{"formula": "barite-type potassium tetrafluoroborate (010)", "case": "8.2 Å slab", "xc": "HSE06", "calculated smallest valence-to-conduction band gap at the same k-point [eV]": 9.287}
{"formula": "Ac2SiBr2", "sg": "P-3m1", "case": "sheet, 2 layers", "xc": "HISS", "calculated smallest valence-to-conduction band gap at the same k-point [eV]": 1.035}